DFT results

When Pb4Cd3TeS2Se4 (space group Cm) is calculated with SevenNet-l3i5 (machine-learned potential) (remark: doubtful: the cell and its end members may not have kept one structure), the enthalpy of mixing ΔH_mix from the Cm end members Pb4Cd3S3Se4 and Pb4Cd3Te3Se4 is -2.899 meV atom⁻¹.